## a-InGaZnO4 obtained at a quenching rate of 270 K ps⁻¹, O atom (bonded to 1 In, 2 Ga and 1 Zn; 2.89 Å from the defect) at an O vacancy (charge +2; the missing O was bonded to 1 In, 1 Ga and 1 Zn; nearest metals In at 1.9 Å, Zn at 2.0 Å, Ga at 2.5 Å, Ga at 3.1 Å and Ga at 3.3 Å)
r2SCAN meta-GGA results
remark: not checked against measurements; a learned potential made the glass; without the cell's charged background, about 0.2 eV higher per unit of positive charge; with the core hole its sign may differ
O 1s binding energy shift without final-state effects, relative to the O average in the defect-free film: 0.47 eV
initial-state contribution to the O 1s binding energy shift, referenced to the same atom with no defect present: -0.11 eV